First-principles data

Compound  Symmetry  Case  Method  Mean density of states in a window of roughly ±0.4 eV centred on E_F [states/eV per atom]  Maximum local spin moment [Bohr magnetons]
Co2GePtSn  Amm2, no. 38  6 GPa  MS-PBEl  0.530  1.485